First-principles data

We ran transition-state theory on r2SCAN+rVV10 on pinacolborane adsorbed on clean (0001) surface of ruthenium (1.01 nm² of surface per supercell) and found that its Arrhenius activation energy of molecular desorption (250 °C) is 0.62 eV, its log10 of the prefactor of molecular desorption in s⁻¹ (250 °C) is 16.0, its log10 of the rate constant of molecular desorption in s⁻¹ (150 °C) is 8.5, its log10 of the rate constant of molecular desorption in s⁻¹ (250 °C) is 10.0, its log10 of the rate constant of molecular desorption in s⁻¹ (350 °C) is 10.9 and its log10 of the rate constant of molecular desorption in s⁻¹ (450 °C) is 11.6.

We ran transition-state theory on r2SCAN+rVV10 on tetrakis(dimethylamido)hafnium adsorbed on a full inhibitor layer of butanal (bound by butanal → C4H7O* + ½ H2; 5.9 per nm²), less one molecule per cell, on bare Mo(110) (1.54 nm² cell) (remark: not checked against measurements; with estimated vibrations) and found that its Arrhenius activation energy of molecular desorption (250 °C) is 0.66 eV, its log10 of the prefactor of molecular desorption in s⁻¹ (250 °C) is 19.1, its log10 of the rate constant of molecular desorption in s⁻¹ (150 °C) is 11.3 and its log10 of the rate constant of molecular desorption in s⁻¹ (250 °C) is 12.8.

When HCOOH adsorbed on amorphous Al2O3 with 7.2 OH per 100 Å² of surface (1.11 nm² of surface per supercell) is calculated with transition-state theory on r2SCAN+rVV10 (remark: not checked against measurements; includes a surface proton's move; one patch of a glass that a learned potential made; the slab has a lower form), the Arrhenius activation energy of molecular desorption (250 °C) is 1.25 eV, the log10 of the prefactor of molecular desorption in s⁻¹ (250 °C) is 17.6, the log10 of the rate constant of molecular desorption in s⁻¹ (150 °C) is 2.6, the log10 of the rate constant of molecular desorption in s⁻¹ (250 °C) is 5.5, the log10 of the rate constant of molecular desorption in s⁻¹ (350 °C) is 7.4 and the log10 of the rate constant of molecular desorption in s⁻¹ (450 °C) is 8.8.

When pinacolborane adsorbed on amorphous SiO2 with 4.1 OH per 100 Å² of surface (1.45 nm² of surface per supercell) is calculated with transition-state theory on r2SCAN+rVV10 (remark: not checked against measurements; one patch of a glass that a learned potential made; the slab has a lower form), the Arrhenius activation energy of molecular desorption (250 °C) is 0.90 eV, the log10 of the prefactor of molecular desorption in s⁻¹ (250 °C) is 17.3, the log10 of the rate constant of molecular desorption in s⁻¹ (150 °C) is 6.5, the log10 of the rate constant of molecular desorption in s⁻¹ (250 °C) is 8.6, the log10 of the rate constant of molecular desorption in s⁻¹ (350 °C) is 10.0 and the log10 of the rate constant of molecular desorption in s⁻¹ (450 °C) is 11.0.

We ran transition-state theory on r2SCAN+rVV10 on (3-aminopropyl)triethoxysilane adsorbed on TiN (100), bare (1.16 nm² of surface per supercell) (remark: not checked against measurements; crowded by its periodic images) and found that its Arrhenius activation energy of molecular desorption (250 °C) is 2.92 eV, its log10 of the prefactor of molecular desorption in s⁻¹ (250 °C) is 22.8, its log10 of the rate constant of molecular desorption in s⁻¹ (150 °C) is -12.0, its log10 of the rate constant of molecular desorption in s⁻¹ (250 °C) is -5.3, its log10 of the rate constant of molecular desorption in s⁻¹ (350 °C) is -0.8 and its log10 of the rate constant of molecular desorption in s⁻¹ (450 °C) is 2.4.

We ran transition-state theory on optB88-vdW//r2SCAN+rVV10 on tetrakis(dimethylamido)hafnium adsorbed on a full inhibitor layer of trimethoxy(phenyl)silane (bound by SiPh(OMe)3 + H* → SiC8H11O2* + CH4O; 2.5 per nm²) on amorphous HfO2 with 6.7 OH per 100 Å² of surface (1.19 nm² of surface per supercell) (remark: not checked against measurements; one patch of a glass that a learned potential made; with estimated vibrations) and found that its Arrhenius activation energy of molecular desorption (250 °C) is 0.98 eV, its log10 of the rate constant of molecular desorption in s⁻¹ (150 °C) is 7.4, its log10 of the rate constant of molecular desorption in s⁻¹ (250 °C) is 9.6 and its log10 of the rate constant of molecular desorption in s⁻¹ (350 °C) is 11.1.

We ran transition-state theory on r2SCAN+rVV10 on tricarbonyl(trimethylenemethane)ruthenium adsorbed on a full inhibitor layer of bis(dimethylamino)dimethylsilane (bound by SiMe2(NMe2)2 → SiC6H17N2* + ½ H2; 1.2 per nm²), less one molecule per cell, on bare Pt(111) (1.67 nm² cell) (remark: not checked against measurements; with estimated vibrations) and found that its Arrhenius activation energy of molecular desorption (250 °C) is 4.04 eV, its log10 of the prefactor of molecular desorption in s⁻¹ (250 °C) is 18.9, its log10 of the rate constant of molecular desorption in s⁻¹ (150 °C) is -29.3, its log10 of the rate constant of molecular desorption in s⁻¹ (250 °C) is -20.1 and its log10 of the rate constant of molecular desorption in s⁻¹ (350 °C) is -13.8.

We ran transition-state theory on rev-vdW-DF2//r2SCAN+rVV10 on MoO2Cl2 adsorbed on a full inhibitor layer of acetylacetone (enol) (bound by Hacac → C5H7O2* + ½ H2; 2.7 per nm²), less one molecule per cell, on clean (111) surface of copper (1.48 nm² of surface per supercell) (remark: not checked against measurements; with estimated vibrations) and found that its Arrhenius activation energy of molecular desorption (400 °C) is 1.28 eV, its log10 of the rate constant of molecular desorption in s⁻¹ (250 °C) is 5.1, its log10 of the rate constant of molecular desorption in s⁻¹ (400 °C) is 7.8 and its log10 of the rate constant of molecular desorption in s⁻¹ (550 °C) is 9.6.